Calculated properties

r2SCAN+rVV10 predicts that one Kr atom in amorphous SiO2 (at one cell's bottleneck, in a ring of 9 Si and 9 O atoms, centred 2.58 Å from the nearest atom of the undisturbed glass, closest contact Kr to O 2.84 Å, at the transition state) (remark: a learned potential made the glass) has an ω_harm of the guest (highest mode, fixed host) of 140 cm^-1 and a 2nd highest harmonic eigenfrequency of the guest with the glass immobilised of 60 cm^-1.